formula & symmetry & system & functional & remark & result \\
\hline
VMnOs$_2$ & Fm-3m, cubic & - & DFT-r2SCAN & - & current spin polarisation (positive for majority spin) 56 %; smallest principal value of the plasma frequency tensor 4.70 eV; ω$_p$ (maximum over directions) 4.70 eV; bulk resistivity times mean free path, ρ$_{0λ}$ 12.4 10⁻¹⁶ Ω m²; product of bulk resistivity and mean free path along the most favourable axis 12.4 10⁻¹⁶ Ω m²; ρλ along the worst axis 12.4 10⁻¹⁶ Ω m² \\
PtAsS & P2$_1$3, cubic & wavelength: 633, thickness: 200 & PBEsol, for the best-conducting or the mean polarisation & above a zero of ε1 at 1.54 eV that is too damped to count & ħω_p of the lowest plasmon (most conductive polarisation or polarisation average) 20.88 eV \\
Ba2BiMgO6 & Fm-3m & - & DFT-r2SCAN & - & ΔE$_f$ -2.18 eV per atom \\
La$_2$GeF$_2$ & P-3m1, trigonal & - & DD-r2SCANH with spin-orbit coupling & - & offset of the lowest direct gap above the band gap computed with DD-r²SCANH 0.29 eV \\
TiMoAl6 & P4/mmm & - & DFT-r2SCAN & - & magnetization M 0.00 μB/atom \\
Ca$_4$Bi$_2$Te$_3$Br$_2$ & P-3m1, trigonal & - & optB86b-vdW & - & mass per unit volume 5.05 g/cm^3 \\
Tl3TaSe4 & I-43m & temperature: 600, doping: 21 & DFT-r2SCAN & - & electron transport effective mass at 600 K and a carrier density of 10²¹ cm⁻³ 1.36 m_e; n-type Fermi surface complexity factor N$_v$*K* (10²¹ cm⁻³, 600 K) 2.3; best-axis power factor S²σ at optimal electron doping at 600 K for a relaxation time of 10 fs 31.7 μW/(cm K²); hole transport effective mass at 600 K and a carrier density of 10²¹ cm⁻³ 1.30 m_e; N$_v$*K* (p = 10²¹ cm⁻³, T = 600 K) 3.7; maximum p-type power factor along the best axis at 600 K (τ = 10 fs) 51.3 μW/(cm K²) \\
Zr$_3$B$_4$C & R-3m, rhombohedral & - & a learned potential, at 300 K with vibrations, on a structure that the potential relaxed and DFT didn't & - & volume at 300 K from a machine-learned potential including vibrational effects 10.92 Å^3/atom \\
caesium aluminium molybdate & P-3m1, trigonal & - & DFT-HSE06 & - & electronic contribution to the dielectric constant 2.65; lowest optical phonon frequency at Γ 23 cm^-1; frequency of the highest optical mode at the Γ point (LO–TO splitting included) 1041 cm^-1 \\
Cs$_{2}$I$_{4}$Pd & P4/mmm & - & DFT-HSE06 & - & calculated energy band gap 1.87 eV \\
ScTiN2 & R-3m & - & PBEsol with the coupling to phonons & - & γ 4.28 mJ/(mol K²) \\
PtCdSn & F-43m, cubic & - & r2SCAN+rVV10 & - & mass per unit volume 11.03 g/cm^3; E$_{compound}$ − E$_{competing}$ phases 7 meV per atom; cohesive energy E$_c$ 4.08 eV per atom; total density of states (TDOS) at E$_F$ 0.38 per eV per atom \\